Relaxed structures from a DFT study of a Si vacancy near the interface of Hf0.5Zr0.5O2/SiO2 on Si(001)

They can include metastable forms and reference structures, such as a clean host or a free molecule. Learned potentials proposed many of the starting structures, and made any amorphous part.

A periodic cell (H4Hf17O130Si121Zr16, charge -2), relaxed in r2SCAN:
288
Lattice="10.8885 0 0 0 10.8885 0 1.0861 -0.355 38.0228" pbc="T T T"
O 2.874 2.671 0.14
O 8.343 8.048 0.205
Si 4.047 3.802 0.305
Si 9.476 9.216 0.285
Si 1.607 1.681 0.428
Si 2.023 7.004 0.391
Si 7.218 6.916 0.521
Si 4.128 9.337 0.465
Si 7.52 1.744 0.586
Si 9.195 3.519 0.634
Si 2.838 -0.003 1.649
Si 0.259 8.092 1.569
Si 5.686 2.72 1.679
Si 3.037 5.407 1.738
Si 8.49 10.849 1.738
Si 8.319 5.323 1.831
Si 5.653 8.133 1.784
Si 0.119 2.701 1.879
Si 4.289 1.317 3.017
Si 9.805 6.731 3.032
Si 1.547 9.468 3.04
Si 1.58 4.094 3.104
Si 7.055 9.509 3.091
Si 9.799 1.228 3.224
Si 6.943 4.028 3.199
Si 4.355 6.735 3.165
Si 5.648 -0.04 4.434
Si 2.948 2.677 4.421
Si 2.929 8.12 4.436
Si 8.424 8.097 4.415
Si 8.366 2.627 4.494
Si 0.235 5.424 4.484
Si 0.267 10.77 4.537
Si 5.659 5.393 4.574
Si 1.623 1.307 5.833
Si 9.752 4.024 5.822
Si 1.592 6.77 5.847
Si 7.076 6.757 5.847
Si 4.307 9.47 5.82
Si 7.006 1.273 5.855
Si 4.275 4.007 5.859
Si 9.754 9.423 5.851
Si 2.97 -0.045 7.21
Si 0.23 2.66 7.186
Si 5.664 2.656 7.203
Si 2.939 5.394 7.21
Si 8.407 5.375 7.221
Si 0.216 8.082 7.229
Si 5.686 8.106 7.194
Si 8.377 10.773 7.205
Si 9.729 1.292 8.534
Si 1.586 9.463 8.549
Si 4.338 1.305 8.588
Si 1.578 4.04 8.564
Si 7.029 4.004 8.576
Si 4.341 6.726 8.574
Si 9.745 6.733 8.617
Si 7.044 9.409 8.615
Si 5.73 -0.051 9.929
Si 11.071 -0.089 9.886
Si 8.363 2.612 9.937
Si 2.993 2.726 9.914
Si 2.976 8.116 9.901
Si 5.689 5.35 9.971
Si 11.104 5.372 9.954
Si 8.356 8.01 10.05
Si 1.617 1.285 11.126
Si 4.396 9.444 11.247
Si 9.717 3.988 11.281
Si 1.602 6.771 11.258
Si 9.698 9.487 11.328
Si 6.979 1.328 11.383
Si 4.386 3.994 11.382
Si 7.042 6.551 11.496
Si 3.042 0.035 12.467
Si 11.126 2.58 12.476
Si 3.009 5.478 12.616
Si 11.125 8.145 12.612
Si 5.69 8.079 12.699
Si 8.319 -0.072 12.76
Si 5.885 2.85 12.856
Si 8.385 5.053 12.942
Si 1.583 4.018 13.727
Si 1.613 9.648 13.77
Si 4.376 1.339 13.927
Si 9.771 6.763 13.927
Si 9.711 1.406 13.979
Si 4.187 6.931 14.103
Si 6.974 9.412 14.202
Si 8.737 3.363 14.962
Si 2.698 2.506 15.077
Si 11.08 5.252 15.095
Si 0.521 0.269 15.193
Si 3.218 8.814 15.243
Si 5.746 5.585 15.336
Si 5.077 10.393 15.262
Si 8.196 7.712 15.421
O 1.606 1.409 15.637
O 7.1 6.515 15.621
O 9.967 4.171 15.726
O 7.846 2.794 16.245
H 1.014 5.852 16.172
O 3.108 3.335 16.431
O 11.164 10.321 16.595
H 5.374 -0.095 16.672
O 2.438 8.677 16.726
O 5.058 5.577 16.853
O 8.791 8.041 16.942
Si 1.23 9.402 17.547
Si 7.739 2.876 17.869
Si 2.561 3.401 17.947
O 10.027 5.94 17.948
O 1.017 3.949 18.024
O 6.343 3.642 18.155
Si 5.192 4.778 18.223
Si 9.723 7.516 18.16
O 11.134 8.302 18.215
O 9.158 3.501 18.408
O 2.667 1.92 18.574
Si 10.454 4.495 18.553
O 7.491 1.494 18.695
O 3.705 4.295 18.702
O 1.911 10.278 18.735
O 5.79 5.739 19.392
Si 2.041 0.795 19.527
O 8.949 7.732 19.609
O 11.439 1.336 19.904
O 6.64 10.155 19.887
Si 7.491 0.658 20.089
O 10.676 4.742 20.14
O 9.077 0.359 20.37
Si 6.344 5.285 20.841
O 2.909 0.634 20.879
Si 10.336 1.097 21.031
O 7.81 4.654 21.058
Si 9.193 8.054 21.183
Hf 6.007 8.877 21.231
O 7.005 1.34 21.481
O 5.299 4.206 21.495
O 10.401 9.002 21.472
O 6.357 6.747 21.571
O 3.281 5.809 21.701
Zr 9.716 4.543 21.783
O 10.007 2.482 21.879
O 4.165 8.298 21.924
O 7.861 8.675 21.99
O 9.341 6.68 22.096
O 1.562 7.73 22.144
O 2.835 3.211 22.186
Si 3.897 4.412 22.235
O 10.937 0.324 22.333
Si 3.032 7.238 22.393
O 5.453 10.318 22.508
Hf 3.127 1.103 22.782
O 11.291 4.862 23.137
Zr 0.672 9.274 23.084
O 2.554 10.026 23.259
Hf 6.589 0.947 23.417
Zr 7.578 6.709 23.362
O 4.905 2.002 23.512
O 1.553 1.866 23.721
Hf 10.406 1.599 23.94
O 8.389 2.034 23.946
O 3.841 4.627 23.898
O 6.45 5.073 23.854
O 8.845 4.937 23.952
O 3.34 7.246 24.063
O 5.88 7.672 24.125
Zr 4.449 9.268 24.106
Hf 1.828 3.877 24.179
Zr 10.423 6.08 24.75
O 11.473 7.89 24.669
O 10.617 -0.199 24.763
O 8.73 7.533 24.824
O 6.262 10.246 24.825
O 3.713 0.385 25.028
Zr 7.494 3.667 25.045
Hf 5.03 5.988 25.029
O 10.964 3.136 25.264
O 6.567 1.75 25.496
O 1.387 5.534 25.471
Zr 4.514 2.257 25.693
O 2.663 3.072 25.924
O 5.575 4.094 25.996
Hf 2.142 7.381 26.029
O 3.71 8.819 26.033
O 6.707 6.33 26.361
O 3.75 6.105 26.552
O 9.787 6.051 26.642
O 8.618 9.8 26.556
Zr 6.795 -0.184 26.726
Hf 8.295 7.645 26.822
Hf 10.523 10.486 26.803
O 1.45 0.837 26.899
O 7.992 3.791 26.949
O 1.257 9.167 26.897
Zr 3.037 10.536 26.915
O 9.928 1.518 27.078
Hf 0.913 2.774 27.16
O 4.751 0.917 27.353
O 6.506 8.86 27.59
Zr 6.487 4.965 27.935
O 1.86 6.91 28.073
O 9.945 7.973 28.094
O 7.289 1.18 28.185
O 10.381 3.965 28.242
Hf 8.871 2.544 28.429
O 2.221 3.809 28.365
O 4.872 3.742 28.542
Zr 3.349 5.517 28.538
O 8.022 6.211 28.602
Hf 9.953 5.905 28.793
O 5.199 6.468 28.897
O 2.772 9.733 28.917
O 10.608 10.379 28.91
Zr 11.707 8.553 29.026
Zr 5.598 1.907 29.21
O 0.895 1.911 29.423
Hf 5.769 8.389 29.427
O 7.285 3.494 29.451
O 5.403 10.514 29.709
O 3.709 1.525 29.909
Hf 2.352 2.996 30.243
O 11.058 6.968 30.186
O 9.234 1.894 30.327
O 2.875 5.141 30.434
O 7.37 8.236 30.436
Zr 10.879 0.522 30.642
Hf 3.592 10.39 30.564
O 9.542 4.683 30.808
O 4.415 8.506 30.956
O 0.911 9.39 30.959
O 5.84 2.521 31.308
Zr 7.909 3.263 31.463
O 1.974 0.882 31.666
O 1.05 3.698 31.717
Si 10.575 4.517 32.029
Si 7.707 8.44 32
O 3.508 3.394 32.12
O 7.08 4.974 32.155
Hf 11.162 7.888 32.206
O 2.392 7.239 32.329
O 9.17 7.888 32.265
O 9.882 0.137 32.37
O 7.461 9.99 32.37
Zr 2.512 5.197 32.537
Si 4.834 2.619 32.586
O 7.799 1.736 32.723
O 11.22 5.836 32.694
O 6.514 7.63 32.844
O 3.213 9.859 32.767
Si 8.404 0.273 33.004
O 4.268 1.139 32.975
O 4.741 5.98 33.029
Hf 4.057 7.98 33.016
Si 2.756 0.497 33.06
O 9.781 3.605 33.153
Si 6.387 5.978 33.18
O 5.431 3.333 33.931
O 11.187 8.719 34.015
O 1.931 0.791 34.383
O 2.449 5.223 34.502
O 8.256 0.07 34.624
O 7.192 5.857 34.596
Si 9.996 3.442 34.811
O 3.421 7.642 34.887
O 11.521 2.886 35.162
O 8.805 2.505 35.337
O 9.262 7.463 35.336
O 3.491 2.543 35.416
O 9.642 4.912 35.371
Si 1.965 1.949 35.532
Si 5.118 2.801 35.461
Si 2.46 6.477 35.527
Si 10.758 8.137 35.452
Si 7.821 1.244 35.648
O 6.21 1.577 35.595
Si 8.489 6.058 35.571
O 11.835 6.984 35.81
O 5.447 3.787 36.719
O 10.81 9.203 36.707
O 1.882 1.244 36.989
O 2.89 5.893 36.982
O 8.167 0.774 37.142
O 7.873 5.972 37.071
H 10.756 3.584 37.322
H 5.871 9.557 37.281
O 4.137 7.849 37.988

A periodic cell (H4Hf17O130Si121Zr16, charge -1, net moment 1 μB), relaxed in r2SCAN:
288
Lattice="10.8885 0 0 0 10.8885 0 1.0861 -0.355 38.0228" pbc="T T T"
O 2.873 2.663 0.136
O 8.343 8.039 0.202
Si 4.045 3.794 0.308
Si 9.474 9.209 0.289
Si 1.605 1.674 0.427
Si 2.021 6.998 0.394
Si 7.216 6.909 0.521
Si 4.126 9.329 0.464
Si 7.518 1.737 0.587
Si 9.192 3.513 0.634
Si 2.836 -0.01 1.648
Si 0.257 8.085 1.571
Si 5.683 2.712 1.681
Si 3.034 5.398 1.739
Si 8.487 10.841 1.738
Si 8.317 5.315 1.832
Si 5.651 8.125 1.783
Si 0.116 2.694 1.877
Si 4.287 1.309 3.017
Si 9.803 6.723 3.033
Si 1.546 9.46 3.04
Si 1.577 4.086 3.103
Si 7.053 9.5 3.089
Si 9.797 1.22 3.223
Si 6.941 4.02 3.2
Si 4.355 6.726 3.164
Si 2.945 2.669 4.42
Si 2.927 8.11 4.435
Si 8.422 8.089 4.414
Si 5.646 10.838 4.432
Si 8.364 2.617 4.493
Si 0.233 5.414 4.483
Si 0.265 10.761 4.535
Si 5.656 5.384 4.575
Si 1.619 1.298 5.831
Si 9.749 4.014 5.821
Si 7.074 6.75 5.848
Si 1.59 6.76 5.845
Si 9.752 9.415 5.85
Si 4.306 9.459 5.817
Si 7.005 1.262 5.854
Si 4.271 3.999 5.86
Si 2.968 -0.056 7.205
Si 5.662 2.646 7.2
Si 0.227 2.65 7.184
Si 2.934 5.385 7.21
Si 8.406 5.366 7.219
Si 0.214 8.072 7.226
Si 5.683 8.096 7.195
Si 8.375 10.763 7.206
Si 9.729 1.282 8.534
Si 1.586 9.452 8.545
Si 4.335 1.292 8.581
Si 1.572 4.028 8.564
Si 7.028 3.994 8.57
Si 4.339 6.715 8.575
Si 9.746 6.722 8.614
Si 7.043 9.397 8.617
Si 5.726 -0.06 9.927
Si 8.36 2.605 9.933
Si 2.988 2.711 9.905
Si 2.973 8.105 9.9
Si 11.071 10.787 9.882
Si 5.686 5.334 9.968
Si 11.098 5.36 9.959
Si 8.36 7.996 10.051
Si 1.613 1.275 11.121
Si 4.388 9.439 11.244
Si 9.704 3.98 11.288
Si 1.599 6.761 11.259
Si 9.702 9.476 11.326
Si 6.976 1.319 11.374
Si 4.389 3.966 11.371
Si 7.042 6.535 11.492
Si 3.032 0.024 12.468
Si 11.124 2.57 12.473
Si 3.009 5.45 12.603
Si 11.126 8.136 12.616
Si 5.703 8.077 12.688
Si 8.324 -0.073 12.75
Si 5.877 2.813 12.848
Si 8.395 5.065 12.963
Si 1.581 4.006 13.727
Si 1.614 9.633 13.777
Si 4.366 1.322 13.925
Si 9.779 6.767 13.948
Si 9.717 1.395 13.979
Si 4.181 6.926 14.072
Si 6.984 9.418 14.193
Si 8.75 3.354 14.952
Si 2.695 2.496 15.08
Si 11.088 5.246 15.102
Si 0.525 0.259 15.202
Si 3.223 8.802 15.252
Si 5.083 10.384 15.264
Si 5.722 5.724 15.394
Si 8.216 7.75 15.434
O 1.607 1.4 15.65
O 9.976 4.16 15.727
O 7.099 6.571 15.687
O 7.831 2.814 16.229
H 1.026 5.84 16.18
O 3.11 3.339 16.428
O 11.168 10.309 16.603
H 5.376 -0.11 16.676
O 2.45 8.674 16.736
O 5.015 5.621 16.877
O 8.814 8.084 16.949
Si 1.24 9.397 17.556
Si 7.727 2.895 17.854
Si 2.552 3.407 17.941
O 10.014 5.952 17.939
O 1.008 3.955 18.015
O 6.329 3.67 18.122
Si 5.174 4.793 18.234
Si 9.732 7.53 18.166
O 11.154 8.294 18.233
O 9.146 3.515 18.396
Si 10.444 4.505 18.539
O 2.66 1.927 18.569
O 7.469 1.523 18.7
O 3.691 4.302 18.705
O 1.917 10.281 18.739
O 5.784 5.748 19.398
Si 2.034 0.803 19.52
O 8.953 7.748 19.612
O 11.432 1.341 19.899
O 6.631 10.18 19.896
Si 7.478 0.686 20.093
O 10.669 4.751 20.128
O 9.063 0.387 20.379
Si 6.344 5.3 20.846
O 2.905 0.646 20.874
Si 10.333 1.113 21.031
O 7.81 4.67 21.063
Si 9.193 8.07 21.185
Hf 6.008 8.896 21.236
O 6.986 1.364 21.489
O 5.298 4.219 21.497
O 10.398 9.021 21.479
O 6.357 6.765 21.57
O 3.28 5.829 21.686
Zr 9.721 4.558 21.775
O 10.01 2.497 21.883
O 4.169 8.315 21.933
O 7.86 8.692 21.994
O 9.343 6.696 22.096
O 1.565 7.75 22.143
O 2.834 3.224 22.18
Si 3.891 4.43 22.224
O 10.942 0.339 22.331
Si 3.033 7.252 22.389
O 5.435 10.343 22.52
Hf 3.12 1.114 22.768
O 11.296 4.874 23.136
Zr 0.674 9.289 23.087
O 2.562 10.041 23.269
Hf 6.578 0.966 23.422
Zr 7.583 6.72 23.358
O 4.879 2.008 23.542
O 1.559 1.877 23.718
O 6.458 5.085 23.846
Hf 10.409 1.609 23.94
O 8.388 2.041 23.949
O 3.834 4.651 23.884
O 8.852 4.946 23.95
O 3.342 7.258 24.061
O 5.882 7.684 24.129
Zr 4.455 9.27 24.106
Hf 1.83 3.889 24.176
O 11.478 7.897 24.67
O 10.621 -0.191 24.761
Zr 10.427 6.088 24.75
O 8.734 7.537 24.827
O 6.26 10.257 24.829
Zr 7.508 3.683 25.042
Hf 5.032 5.992 25.018
O 3.707 0.391 25.067
O 10.975 3.139 25.267
O 6.57 1.757 25.501
O 1.391 5.536 25.473
Zr 4.537 2.263 25.726
O 2.687 3.064 25.91
O 5.579 4.088 25.966
Hf 2.148 7.38 26.025
O 3.709 8.828 26.033
O 6.715 6.32 26.357
O 3.76 6.105 26.545
O 9.787 6.048 26.642
O 8.63 9.797 26.553
Zr 6.831 -0.189 26.724
Hf 8.302 7.633 26.825
Hf 10.535 10.489 26.804
O 1.461 0.835 26.891
O 1.267 9.167 26.899
Zr 3.031 10.523 26.933
O 7.991 3.788 26.95
O 9.932 1.516 27.079
Hf 0.919 2.773 27.166
O 4.719 0.934 27.356
O 6.504 8.868 27.582
Zr 6.494 4.965 27.936
O 1.875 6.915 28.072
O 9.948 7.965 28.099
O 7.278 1.181 28.183
O 10.386 3.961 28.24
Hf 8.876 2.542 28.435
O 2.235 3.803 28.357
O 4.896 3.699 28.493
Zr 3.345 5.518 28.535
O 8.023 6.208 28.603
Hf 9.955 5.899 28.806
O 5.202 6.455 28.892
O 2.78 9.739 28.923
O 10.614 10.376 28.904
Zr 11.706 8.549 29.034
Zr 5.608 1.909 29.243
O 0.901 1.908 29.411
Hf 5.769 8.386 29.427
O 7.292 3.494 29.458
O 5.408 10.517 29.704
O 3.719 1.529 29.924
Hf 2.351 2.993 30.248
O 11.072 6.958 30.182
O 9.242 1.892 30.324
O 2.894 5.127 30.426
O 7.369 8.231 30.43
Zr 10.884 0.519 30.644
Hf 3.602 10.391 30.576
O 9.548 4.689 30.802
O 4.421 8.508 30.953
O 0.906 9.387 30.958
O 5.84 2.526 31.313
Zr 7.918 3.267 31.476
O 1.971 0.882 31.663
O 1.05 3.702 31.711
Si 10.577 4.522 32.028
Si 7.708 8.434 31.997
O 3.505 3.389 32.124
O 7.079 4.973 32.153
Hf 11.164 7.888 32.218
O 2.398 7.237 32.324
O 9.173 7.88 32.253
O 9.883 0.133 32.365
O 7.465 9.985 32.362
Zr 2.518 5.197 32.544
Si 4.831 2.616 32.593
O 7.8 1.728 32.714
O 11.223 5.837 32.696
O 6.514 7.627 32.84
O 3.208 9.856 32.76
Si 8.405 0.266 33.003
O 4.268 1.131 32.963
O 4.74 5.977 33.027
Hf 4.059 7.978 33.025
Si 2.752 0.494 33.06
O 9.776 3.605 33.142
Si 6.387 5.976 33.182
O 5.431 3.328 33.933
O 11.183 8.72 34.017
O 1.927 0.786 34.382
O 2.45 5.22 34.501
O 8.254 0.065 34.621
O 7.19 5.854 34.595
Si 9.993 3.438 34.807
O 3.419 7.637 34.885
O 11.519 2.883 35.152
O 8.8 2.5 35.324
O 9.259 7.46 35.332
O 3.489 2.537 35.409
O 9.64 4.909 35.362
Si 1.962 1.946 35.532
Si 5.117 2.795 35.465
Si 2.457 6.473 35.532
Si 10.754 8.135 35.456
Si 7.819 1.239 35.647
O 6.207 1.569 35.59
Si 8.488 6.054 35.572
O 11.831 6.98 35.803
O 5.446 3.781 36.721
O 10.81 9.199 36.71
O 1.878 1.242 36.988
O 2.886 5.888 36.983
O 8.169 0.772 37.139
O 7.874 5.965 37.07
H 10.747 3.577 37.319
H 5.869 9.55 37.279
O 4.134 7.841 37.987

A periodic cell (H4Hf17O130Si121Zr16, charge -1, net moment 1 μB), relaxed in r2SCAN:
288
Lattice="10.8885 0 0 0 10.8885 0 1.0861 -0.355 38.0228" pbc="T T T"
O 2.843 2.698 0.12
O 8.306 8.081 0.179
Si 4.017 3.826 0.293
Si 9.445 9.24 0.27
Si 1.58 1.703 0.41
Si 1.989 7.021 0.386
Si 4.091 9.356 0.429
Si 7.188 6.942 0.496
Si 7.492 1.767 0.574
Si 9.163 3.541 0.607
Si 0.222 8.113 1.547
Si 2.806 0.019 1.615
Si 5.653 2.745 1.656
Si 3.005 5.426 1.727
Si 5.617 8.156 1.748
Si 8.459 10.871 1.718
Si 8.288 5.349 1.795
Si 0.085 2.724 1.85
Si 4.25 1.342 2.982
Si 9.762 6.755 3
Si 1.511 9.494 3.003
Si 1.537 4.115 3.077
Si 4.326 6.761 3.135
Si 7.015 9.532 3.056
Si 9.766 1.253 3.195
Si 6.908 4.065 3.161
Si 5.604 -0.016 4.389
Si 2.905 2.696 4.386
Si 8.326 2.66 4.441
Si 0.183 5.444 4.444
Si 2.89 8.145 4.39
Si 8.381 8.121 4.379
Si 5.624 5.42 4.544
Si 0.232 10.792 4.501
Si 1.583 1.325 5.799
Si 6.958 1.317 5.788
Si 4.228 4.033 5.815
Si 9.701 4.043 5.783
Si 1.541 6.796 5.783
Si 7.035 6.788 5.818
Si 9.712 9.449 5.806
Si 4.261 9.497 5.769
Si 8.332 -0.056 7.124
Si 11.075 2.682 7.138
Si 2.877 5.423 7.141
Si 5.632 8.144 7.146
Si 2.925 -0.037 7.171
Si 5.609 2.672 7.152
Si 8.358 5.391 7.182
Si 11.069 8.102 7.172
Si 4.29 1.314 8.543
Si 9.689 1.311 8.479
Si 6.95 4.03 8.523
Si 1.534 4.063 8.503
Si 9.727 6.742 8.548
Si 4.253 6.768 8.498
Si 1.546 9.468 8.514
Si 6.998 9.491 8.519
Si 11.025 -0.081 9.83
Si 2.923 2.721 9.844
Si 5.665 -0.041 9.901
Si 8.32 2.65 9.855
Si 5.572 5.396 9.875
Si 11.08 5.384 9.912
Si 2.922 8.128 9.893
Si 8.328 8.091 9.876
Si 1.545 1.299 11.083
Si 9.634 4.045 11.201
Si 6.966 6.714 11.221
Si 9.683 9.45 11.247
Si 6.992 1.319 11.302
Si 4.253 4.041 11.308
Si 1.572 6.762 11.268
Si 4.333 9.463 11.259
Si 11.019 2.582 12.402
Si 2.957 0.048 12.451
Si 8.162 5.261 12.592
Si 11.071 8.115 12.598
Si 5.734 2.788 12.652
Si 2.903 5.429 12.703
Si 5.669 8.054 12.664
Si 8.295 10.745 12.656
Si 1.332 3.998 13.774
Si 9.592 6.756 13.831
Si 1.622 9.56 13.776
Si 9.632 1.333 13.873
Si 4.271 1.371 13.932
Si 4.408 6.662 14.134
Si 6.963 9.428 14.153
O 8.478 2.436 14.328
Si 10.452 4.972 15.015
Si 2.551 2.533 15.088
Si 0.48 0.199 15.205
Si 8.256 3.801 15.234
Si 3.302 8.662 15.224
Si 5.051 10.385 15.205
Si 6.263 5.419 15.404
Si 8.245 7.831 15.462
O 1.538 1.37 15.652
O 7.092 6.754 15.886
H 11.139 5.421 16.241
O 2.99 3.377 16.423
H 5.34 -0.126 16.623
O 11.198 10.241 16.614
O 8.045 3.006 16.677
O 2.506 8.63 16.706
O 5.434 5.024 16.774
O 8.972 8.123 16.937
Si 1.313 9.359 17.549
Si 2.594 3.43 17.982
O 9.985 5.953 18.122
O 1.091 4.048 18.186
Si 9.796 7.564 18.22
Si 7.919 2.9 18.258
Si 5.351 4.637 18.315
O 11.259 8.254 18.276
O 2.685 1.937 18.576
O 6.481 3.528 18.689
O 3.809 4.268 18.685
O 2.013 10.271 18.7
O 7.734 1.408 18.839
O 9.332 3.522 18.834
Si 10.575 4.602 18.805
O 5.833 5.794 19.365
Si 2.083 0.782 19.509
O 9.009 7.856 19.651
O 0.569 1.27 19.878
O 6.691 10.137 19.962
Si 7.587 0.593 20.224
O 10.882 4.953 20.348
O 9.143 0.258 20.593
Si 6.379 5.318 20.83
O 2.945 0.638 20.871
Si 10.431 1.072 21.082
O 7.848 4.708 21.104
Si 9.225 8.092 21.244
Hf 6.026 8.874 21.295
O 5.324 4.244 21.481
O 7.047 1.333 21.561
O 6.374 6.769 21.578
O 10.419 9.036 21.599
O 3.292 5.824 21.715
Zr 9.745 4.544 21.846
O 10.088 2.478 21.897
O 4.181 8.308 21.964
O 9.369 6.699 22.125
O 7.88 8.681 22.059
O 2.876 3.212 22.182
Si 3.922 4.426 22.23
O 1.584 7.743 22.201
O 11.132 0.365 22.369
Si 3.053 7.244 22.428
O 5.451 10.34 22.567
Hf 3.153 1.108 22.769
O 11.329 4.86 23.2
Zr 0.725 9.291 23.157
O 2.621 10.038 23.312
Zr 7.616 6.712 23.373
Hf 6.614 0.944 23.48
O 4.909 1.991 23.569
O 1.637 1.89 23.789
O 3.877 4.637 23.896
O 6.495 5.074 23.868
Hf 10.474 1.616 23.968
O 8.445 2.038 23.982
O 8.892 4.939 23.964
O 3.372 7.246 24.1
O 5.909 7.675 24.138
Hf 1.881 3.895 24.222
Zr 4.482 9.267 24.151
O 11.511 7.892 24.732
O 10.648 -0.19 24.782
Zr 10.463 6.087 24.787
O 8.76 7.523 24.851
O 6.3 10.237 24.871
Hf 5.066 5.984 25.036
O 3.752 0.378 25.119
Zr 7.547 3.673 25.063
O 11.012 3.131 25.304
O 6.609 1.749 25.528
O 1.424 5.53 25.523
Zr 4.565 2.258 25.749
O 2.73 3.073 25.961
O 5.617 4.079 25.984
Hf 2.188 7.373 26.068
O 3.745 8.82 26.081
O 6.737 6.321 26.376
O 3.799 6.09 26.572
O 8.66 9.791 26.579
O 9.807 6.035 26.668
Zr 6.863 -0.196 26.762
Hf 8.328 7.629 26.847
Hf 10.564 10.486 26.831
O 1.489 0.831 26.912
O 1.3 9.169 26.932
O 8.023 3.788 26.971
Zr 3.061 10.522 26.968
O 9.957 1.511 27.106
Hf 0.948 2.767 27.201
O 4.752 0.941 27.391
O 6.532 8.86 27.606
Zr 6.518 4.964 27.949
O 1.92 6.919 28.109
O 9.979 7.958 28.116
O 7.308 1.178 28.213
O 10.412 3.959 28.265
O 2.253 3.803 28.391
Hf 8.902 2.542 28.456
O 4.916 3.704 28.506
Zr 3.378 5.508 28.562
O 8.043 6.21 28.62
Hf 9.973 5.894 28.829
O 5.23 6.45 28.919
O 10.629 10.373 28.925
O 2.797 9.743 28.959
Zr 0.841 8.547 29.058
Zr 5.628 1.914 29.254
O 0.917 1.901 29.423
Hf 5.787 8.379 29.445
O 7.309 3.492 29.471
O 5.435 10.515 29.721
O 3.74 1.532 29.941
O 11.093 6.952 30.202
O 9.261 1.901 30.348
Hf 2.362 2.985 30.272
O 7.39 8.226 30.441
O 2.922 5.12 30.453
Hf 3.636 10.398 30.598
Zr 10.895 0.517 30.664
O 9.551 4.7 30.806
O 4.439 8.507 30.971
O 0.901 9.387 30.98
O 5.843 2.539 31.322
Zr 7.924 3.271 31.488
O 1.983 0.884 31.67
O 1.048 3.705 31.718
Si 10.578 4.527 32.033
Si 7.715 8.431 32.01
O 7.077 4.981 32.143
O 3.495 3.378 32.151
Hf 11.167 7.886 32.229
O 2.399 7.238 32.333
O 9.176 7.872 32.275
O 9.886 0.138 32.382
O 7.47 9.983 32.368
Si 4.834 2.617 32.6
Zr 2.517 5.197 32.554
O 7.794 1.727 32.719
O 11.224 5.835 32.713
O 6.512 7.629 32.845
O 3.215 9.856 32.773
Si 8.404 0.268 33.01
O 4.281 1.126 32.968
O 4.737 5.976 33.032
Hf 4.061 7.977 33.035
Si 2.761 0.496 33.068
O 9.761 3.611 33.138
Si 6.384 5.976 33.176
O 5.435 3.339 33.933
O 11.189 8.737 34.018
O 1.925 0.792 34.38
O 2.444 5.225 34.51
O 8.241 0.07 34.626
O 7.19 5.851 34.585
Si 9.981 3.446 34.803
O 3.416 7.64 34.894
O 11.508 2.893 35.135
O 8.788 2.51 35.321
O 9.256 7.471 35.319
O 3.479 2.551 35.398
O 9.635 4.918 35.358
Si 1.951 1.961 35.519
Si 5.106 2.811 35.462
Si 2.447 6.481 35.535
Si 10.748 8.151 35.45
Si 7.803 1.25 35.643
O 6.192 1.583 35.595
Si 8.484 6.066 35.559
O 11.823 6.996 35.807
O 5.428 3.809 36.709
O 10.794 9.225 36.694
O 1.856 1.261 36.974
O 2.865 5.89 36.987
O 7.855 5.986 37.05
O 8.15 0.782 37.135
H 5.827 9.57 37.238
H 10.723 3.595 37.291
O 4.094 7.867 37.968
